DFT results

- La3Au3AsP2H3 (R3): DFT-PBEsol formation enthalpy -0.9 eV/atom
- tetragonal Hf2MnIr2NiAl2 (P-4m2, No. 115), at the lattice parameters of Ti2MnIr2NiAl2: DFT-HSE06 near-Fermi-level density of states (DOS, window half-width ≈ 0.2 eV) 0.247 states/eV per atom
- monoclinic AlNbO4 (C2/m), +1.5% uniaxial strain along [010]: AM05 electron effective mass 1.27 m_e
- orthorhombic NbTa5Mo6 (Immm, No. 71), at p = 3 GPa: DFT-PBEsol near-Fermi-level density of states (DOS, window half-width ≈ 0.4 eV) 0.694 states/eV per atom
- monoclinic CI3F3Sn (C2/m, No. 12): rVV10 electron effective mass 0.98 m_e
- trigonal LaTiPt2Ge2 (P-3m1, No. 164), at the lattice parameters of LaTiNi2Ge2: LAK computed bandgap energy 0.0 eV
- orthorhombic Cs2KRbMg2Cd2Sb4 (Fmm2, No. 42): DFT-HSE06 longest Rb–neighbour distance in the first coordination sphere 4.390 Å
- Y2S2Te (P-3m1): DFT-r2SCAN elastic stiffness coefficient c13 47.35 GPa, elastic stiffness coefficient c33 96.25 GPa, elastic stiffness coefficient c44 39.20 GPa, Poisson's ratio from the Hill-averaged bulk and shear moduli 0.327, isotropic aggregate V_P 4.656 km s⁻¹, polycrystalline transverse sound velocity 2.360 km s⁻¹
- rhombohedral MnNi2Al4 (R-3m, No. 166): DFT-HSE06 (remark: doubtful: it includes the strain energy of another functional's geometry) formation enthalpy -0.5 eV/atom
- V6CrRu (P4/mmm): DFT-r2SCAN formation enthalpy -0.2 eV/atom
- tetragonal TiNi4Zn2Ge (P4/mmm, No. 123), ordered, space group P4/mmm, 33% unlike pairs: DFT-PBEsol near-Fermi-level density of states (DOS, window half-width ≈ 0.4 eV) 0.675 states/eV per atom, relative energy vs. the P4/mmm ordering with 100% heteroatomic pairs -43.49 meV per atom
- triclinic C14H16Cl2N2O6 (P-1, No. 2), at p = 8 GPa: r2SCAN+D3(BJ) (remark: doubtful) electron effective mass 3.93 m_e
- cubic chromium trihydride (Pm-3m, No. 221): PET-OMat-S (machine-learned potential) mean atomic volume 5 Å³ per atom
- orthorhombic BaYCuS2Te (Cmcm, No. 63): DFT-PBEsol D_calc 5.057 g/cm3, mean nearest-neighbour distance 2.567 Å, lattice parameter along the a axis 4.051 Å, b 14.36 Å, length of lattice vector c 10.87 Å, average distance from the Y site to its 10 nearest neighbors 3.064 Å
- HfSn5N8 (R-3m): DFT-PBEsol (remark: doubtful) m_h* (harmonic average over directions) 1.183 m_e
- tetragonal IrPd2 (I4/mmm, No. 139): DFT (LDA) computed bandgap energy 0.0 eV
- orthorhombic ZnAlNO (Pmc21, No. 26): DFT-r2SCAN formation enthalpy -1.7 eV/atom
- orthorhombic Pb2ZnTe3 (Immm, No. 71): DFT (LDA) near-Fermi-level density of states (DOS, window half-width ≈ 0.2 eV) 0.107 states/eV per atom
- triclinic C9H8ClNO3 (P-1, No. 2), at p = 6 GPa: mBJ computed minimum direct energy gap 3.436 eV
- trigonal CoAs2O6 (P-31m, No. 162): DFT-HSE06 computed bandgap energy 3.9 eV
- MnCoB2 (Pmc21), at 8 GPa: DFT-PBEsol near-Fermi-level density of states (DOS, window half-width ≈ 0.2 eV) 0.671 states/eV per atom, spin polarization around the Fermi energy -31.12 %, maximum local spin moment 1.548 μ_B, MCA energy (positive for easy-axis anisotropy) 0.001 meV per atom, K_MCA (> 0 for an easy axis) 0.022 MJ/m³, orbital magnetic moment of the most magnetic element 0.009 μ_B
- cubic molybdenum diselenide (Pa-3, No. 205): DFT (LDA) near-Fermi-level density of states (DOS, window half-width ≈ 0.4 eV) 1.019 states/eV per atom, spin polarization around the Fermi energy -1.06 %, maximum local spin moment 0.832 μ_B
- tetragonal BaVMnP2 (I-4m2, No. 119): PET-OMat-S (machine-learned potential) (remark: without LO-TO splitting) highest-frequency Γ mode without LO–TO splitting 365 cm^-1
- tetragonal Zr2WSi2 (P4/mbm, No. 127), biaxially strained by +2.4% in the (001) plane, cell otherwise fixed: DFT-r2SCAN mean nearest-neighbour distance 2.611 Å, smallest first-neighbour distance of silicon 2.481 Å, longest Si–neighbour distance in the first coordination sphere 2.830 Å